First-principles data

HSE06 on r2SCAN geometries predicts that an O atom (bonded to 1 In and 2 Zn; 1.84 Å from the defect) at interstitial H (charge +1; as a hydroxyl; nearest metals Zn at 2.5 Å, Ga at 2.6 Å, Zn at 2.6 Å, In at 2.6 Å and In at 2.8 Å) in low-density amorphous structure of InGaZnO4 at 4.75 grams per cubic centimetre (remark: such values missed their lab check; a learned potential made the glass) has an oxygen-17 quadrupolar coupling C_Q of 3.62 MHz.